| Compound | Space group | System | Theory | Remark | Result |
|---|---|---|---|---|---|
| bixbyite In2O3 | - | Sn_In-Zn_In associate, charge +1, spin 1/2, on the In site with 6 O at a mean 2.19 Å and the In site with 6 O at a mean 2.19 Å, about C1 symmetry, nucleus: Zn with 4 O at 2.01 to 2.15 Å, part of the defect, 2.63 Å from the atom with the most spin | r2SCAN on HSE06 geometries | a lower, rearranged state exists; the sign means little, as η is near 1 | ⁶⁷Zn electric quadrupole coupling e²qQ/h -9.69 MHz |
| wurtzite ZnO | P6_3mc | N_i center, charge 0, spin 1/2, about Cs symmetry, nucleus: Zn with 4 O at 1.93 to 1.97 Å, 2.69 Å from the atom with the most spin, mean of 2 alike | DD-PBE0 on HSE06 geometries | - | ⁶⁷Zn electric quadrupole coupling e²qQ/h 26.1 MHz; integrated spin magnetization in the atom's Voronoi volume 0.012 electrons |
| sapphire (Al2O3) | - | Ga_Al-Zn_Al associate, charge 0, spin 1/2, about C1 symmetry, nucleus: Zn with 5 O at 1.91 to 2.16 Å, part of the defect, 2.26 Å from the atom with the most spin | r2SCAN on HSE06 geometries | HSE06, which gave the structure, may spread the hole too far | ⁶⁷Zn electric quadrupole coupling e²qQ/h 29.8 MHz; integrated spin magnetization in the atom's Voronoi volume 0.090 electrons |
| InGaZnO4 | P2/m | W_In-Zn_Ga associate, Ga and Zn ordered in rows, charge 0, spin 1, on the In site with 6 O at a mean 2.19 Å, about Cs symmetry, nucleus: Zn with 4 O at 1.97 to 2.07 Å, part of the defect, 3.62 Å from the atom with the most spin | PBEsol on HSE06 geometries | sensitive to the k-mesh | ⁶⁷Zn electric quadrupole coupling e²qQ/h 8.21 MHz; integrated spin magnetization in the atom's Voronoi volume 0.001 electrons |
| monoclinic Ga2O3 | - | Hf_Ga-Zn_Ga associate, charge +1, spin 1/2, on the Ga site with 4 O at a mean 1.84 Å and the Ga site with 6 O at a mean 2.00 Å, about C1 symmetry, nucleus: Zn with 4 O at 1.90 to 1.98 Å, part of the defect, 1.98 Å from the atom with the most spin | r2SCAN on HSE06 geometries | - | ⁶⁷Zn electric quadrupole coupling e²qQ/h 20.3 MHz; integrated spin magnetization in the atom's Voronoi volume 0.009 electrons |
| ZB GaAs | - | Ga_As-Zn_Ga associate, charge 0, spin 1/2, about Cs symmetry, nucleus: Zn with 3 As at 2.39 to 2.40 Å, part of the defect, 3.13 Å from the atom with the most spin | r2SCAN on HSE06 geometries | probably depends on the cell's size | ⁶⁷Zn electric quadrupole coupling e²qQ/h 52.5 MHz; integrated spin magnetization in the atom's Voronoi volume 0.002 electrons |